First-principles data

formula; case; method; remark; result
cleavage of the Si–O bond by H2SO4 in water for the Si(OSiH3)3-OH cluster model of SiO2; 3 additional explicit water molecules, 1 M preassociated etchant, associative pathway; ωB97M-V/SMD//B3LYP-D4; this method missed its lab check; "ΔG‡ at 25 °C (maximum rise in G from the reactants or any prior minimum) 73.6 kJ/mol; log₁₀(k_TST/s⁻¹) per bond (25 °C, [preassociated etchant] = 1 M) -0.1"
amorphous Al2O3 with 7.2 OH per nm²; "reaction O-H* + MoCl5 → O-MoCl4* + HCl at a full inhibitor layer of iodoethane (bound by EtI + H* → C2H5* + HI; 4.5 per nm²), 1.11 nm² cell, gas at 10 Pa"; transition-state theory on r²SCAN+rVV10; "not checked against measurements; from a constrained structure, not a true saddle; one patch of a glass that a learned potential made; the slab has a lower form; with estimated vibrations"; "Arrhenius activation energy for reaction from the adsorbed state (400 °C) 1.60 eV; log10 of the first-order pre-exponential factor for reaction of the adsorbed species in s⁻¹ at 400 °C 13.2; lg(k/s⁻¹) for the reaction starting from the adsorbed state, 400 °C 1.2; log10 of the reaction probability at 400 °C -9.2"
pseudomorphic cobalt on platinum (110); -; GGA-PBEsol; "the same calculation in r2SCAN+rVV10 missed its lab check on wetting; two layers have merged into one denser, buckled layer; a layer relaxed to another structure in this method"; incremental formation energy per atom of layer 3 vs. unstrained bulk metal -0.39 eV
manganese cluster containing 4 atoms on alpha-cristobalite SiO2(101), single silanol density 4.9 per nm²; no chemical reaction with the support; rev-vdW-DF2; "the same calculation in r2SCAN+rVV10 missed its lab check; rests on an intact structure that is metastable against reacting with the surface; its magnetic state differs between methods"; energy of the heaped or upright form less the flat-lying form -0.30 eV
gaseous TiF4(CO); name: carbonyltetrafluorotitanium; ωB97X-D3(BJ); -; "Hirshfeld charge on Ti 0.75 e; algebraically smallest Hirshfeld charge of an individual fluorine atom -0.22 e; Hirshfeld charge of the most positive fluorine atom -0.21 e; q_Hirshfeld(CO) 0.12 e"
perovskite-phase CaTiO3 with Zr occupying 7 of the Ti sites in 8 formula units; one special quasirandom structure, stress-free geometry, space group P-1, pseudocubic a ≤ b ≤ c, mechanically clamped single domain at 0 K; r²SCAN+rVV10 with PBEsol's Born charges and ε∞; "this method missed its lab check; r2SCAN+rVV10 overestimates undoped CaTiO3's permittivity"; "orientationally averaged static dielectric constant 57.6; zero-frequency relative permittivity along a 78.4; ε_b(0) 47.1; static dielectric constant along c 47.3"
Cu(111) (clean surface); reaction benzaldehyde → C7H5O* + H* (by C-H scission), 0.88 nm² periodic slab, gas held at 10 Pa; transition-state theory on optB88-vdW//r²SCAN+rVV10; "r2SCAN+rVV10 missed its lab check on sticking probabilities; assumes that the H is carried off"; "common logarithm of the net per-site reaction rate in s⁻¹ at 150 °C, competition from other reactions ignored -2.7; common logarithm of the net per-site reaction rate in s⁻¹ at 250 °C, competition from other reactions ignored -2.2; common logarithm of the net per-site reaction rate in s⁻¹ at 350 °C, competition from other reactions ignored -1.8; common logarithm of the net per-site reaction rate in s⁻¹ at 450 °C, competition from other reactions ignored -1.4"
gas-phase reaction Al(CH3CH(CH2)CH3)2(CH3O) → Al(CH3CH(CH2)CH3)(CH3CHCH2)(CH3O) + CH3; -; a collision-limit estimate on ωB97M-V//PBE0-D3(BJ) with Lindemann falloff; not checked against measurements; log10 of the upper-bound first-order rate constant (s⁻¹) at 300 °C under 100 Pa of N2 -11.0
adsorbate-free buckled-dimer Si(100)-p(2×2) surface; one impact of a neutral 25 eV Ar atom, incident along the normal, on a line that passes 1.79 Å from Si at the top and 0.84 Å from Si 1.4 Å below the top, slab at 0 K, at the moment of the greatest force on the projectile; r²SCAN+rVV10 on r²SCAN geometries; "not checked against measurements; one trajectory, not a mean"; system potential energy measured from that of the unperturbed target and the free projectile 8.70 eV
a parallel bilayer of MoSe2 on WSe2 midway between AbA BcB and AbA CaC stacking; sites lettered from the bottom, anions in capitals, strained to a common lattice; rev-vdW-DF2; "not checked against measurements; sensitive to the choice of valence shells"; "ΔE_tot w.r.t. AbA BcB stacking 17.46 meV per unit cell; d_int (distance between the layers' facing atomic planes) 3.290 Å"
Hf(OEt)4 adsorbed on Mo(110), with half a layer of O in threefold hollows (2×1); adsorbed as the whole molecule, 0.55 per square nanometre; r²SCAN+rVV10; -; "net Bader charge of the adsorbate 0.14 e; work function shift upon adsorption -0.78 eV"
conversion of adsorbed ScI3 and adsorbed hydrogen into adsorbed ScI2 and adsorbed HI on Al/Sc-terminated Al3Sc(111); -; RPBE//rev-vdW-DF2; "no saddle, and the path may rise further; the top lies below the separated reactants or products"; barrier along the proposed path, relative to the separately adsorbed reactants 2.18 eV
Ni segregant at the Σ3 (111)[1-10] STGB in bcc W; W substitutional site, 2.0 Å off the boundary plane, 1 solute/0.70 nm²; r²SCAN; this method missed its lab check; E_seg relative to a substitutional site in bulk W (negative if bound) -0.75 eV
H2O/hydroxylated m-HfO2(001), bridging OH density 7.6 nm⁻²; adsorbed as the whole molecule, 0.95 per square nanometre; RPA@PBEsol//r²SCAN+rVV10; not checked against measurements; binding energy to the surface (negative if bound) -0.83 eV
a-SiO2 between two W(110) contacts (1.8 extra O/nm²); "Si atom (bonded to 3 O at 1.61 to 1.69 Å and 1 Si at 2.39 Å; 2.6 Å into the amorphous SiO2 from the electrode's outer plane) in a stack"; LAK ΔSCF on r²SCAN geometries; "atoms' shifts narrowly missed their lab check; one small model of the interface; the stack has a lower, rebuilt form; the shift's zero is unsure by a few tenths of an eV; the frozen core made Si's shifts 12% too large in test molecules"; Si 2p BE shift (reference: mean peak position in amorphous SiO2, 3–5.5 Å from the metal) -1.29 eV
a shorted capacitor of wurtzite Al0.67Sc0.33N (0001) between Ta(111) electrodes; 8 cation planes thick, ordered alloy with zigzag chains of the rarer cation, bcc Ta strained to fit the film, single domain, planes counted from the interface that the polarization points away from; r²SCAN+rVV10; "not checked against measurements; the electrode is strained by up to 5.3%; an electrode reconstructed; an interface reacted"; "layer-resolved out-of-plane cation–anion polar shift (cation layer 7) 0.49 Å; layer-resolved out-of-plane cation–anion polar shift (cation layer 8) 0.24 Å"